Within r2SCAN molecular dynamics, the recoil ejection of WF from the surface of initially bare W(110), then modified (added F: 1.2 per nm²) (kick along the outward normal to the group WF as a whole with ligands that it shared with its neighbours, which has 10 W-W and 1 F-W bonds to the surface and whose W lies 1.62 Å below the highest atom, 0.85 nm² cell at 0 K, one trajectory after a recoil of 11.43 eV) is found to have a magnetisation integrated within the WF group's atomic spheres at t = 173.58 fs of 3.71 Bohr magnetons and a magnetisation integrated within the WF group's atomic spheres at t = 229.16 fs of 3.89 Bohr magnetons.